Compound & Space group & System & Theory & Remark & Result \\
\hline
Zr4VCN4 & P1 & neutral Zr vacancy (site 1 of 4), 30-atom cell, from the pure elements & r²SCAN+D3(BJ)-ATM+SOC & doubtful: it includes the strain energy of another functional's geometry & ΔE$_f$ 3.29 eV \\
K$_2$Hg$_2$AsSb(11$\bar{2}$0) slab & P3m1 & 7.0 Å thick film & hybrid DFT (HSE06) & doubtful: it includes the strain energy of another functional's geometry & surface energy σ 0.31 J/m² \\
YSc4AlN6 & C2/m & (100) surface, 4.7 Å film & DFT (r2SCAN) & - & average nearest-neighbor distance 2.120 angstrom; slab thickness between the outermost nuclei 2.978 angstrom; minimum atomic pair distance r$_{min}$ 2.062 angstrom \\
Mg4RhCu3 & P4/mmm & neutral Mg-on-Cu antisite (site 3 of 3), 32-atom cell & r²SCAN+SOC & - & DOS within ~0.4 eV of E$_F$ 0.381 states/eV per atom \\
Ca$_4$Pt$_2$Pd(0001) slab & R$\bar{3}$m & 7.9 Å thick film & MS1 & - & DOS within ~0.2 eV of E$_F$ 0.359 states/eV per atom \\
Ta$_2$TiO$_6$ & P4$_2$/mnm & neutral Ta vacancy defect, periodic cell with 36 atoms & DFT (r2SCAN) & - & DOS within ~0.4 eV of E$_F$ 0.206 states/eV per atom; near-E$_F$ spin polarization 49.72 %; total magnetization of the cell 2.997 μ_B; highest spin magnetic moment among all atomic sites 0.698 μ_B \\
B2 RhZn(110) slab & - & 18.9 Å thick film & v2-sregTM & - & work function 4.91 eV \\
ZrCoSi$_3$(100) slab & Cmmm & 7.6 Å thick film & DFT (r2SCAN) & - & calculated band gap 0.00 eV \\
MnBi$_2$GeS$_6$ & R3 & Cd on the Bi site (site 1 of 2), 1 out of 6 & AM05 & not the ground state; doubtful: it includes the strain energy of another functional's geometry & substitution energy 0.45 eV \\
Na$_3$LaCl$_6$(11$\bar{2}$0) slab & R$\bar{3}$ & 3.5 Å thick film & PBEsol+D3(BJ) & - & ionisation energy 6.77 eV \\
AuSn$_5$P$_4$(100) slab & I4/mmm & 3.9 Å thick film & DFT-PBEsol & doubtful & DOS within ~0.2 eV of E$_F$ 0.423 states/eV per atom \\
ScFe$_2$Pt$_9$ & P4/mmm & - & PET-OMat-S (machine-learned potential) & not the ground state & compression modulus 197 GPa \\
IrIn$_3$(110) slab & Pnma & 5.5 Å thick film & DFT (r2SCAN) & - & surface energy σ 0.89 J/m² \\
Sr$_2$Au$_4$AgGa$_3$ & C222 & Zn on the Ga site (4-fold site), 1 out of 9 & HISS & - & DOS within ~0.4 eV of E$_F$ 0.343 states/eV per atom \\
VCu$_2$(001) slab & I4/mmm & 11.3 Å thick film & HISS & - & work function 3.70 eV \\
Sr$_2$Ag$_3$ZnAl$_4$ & P$\bar{4}$m2 & - & r²SCAN-L & - & DOS within ~0.4 eV of E$_F$ 0.463 states/eV per atom \\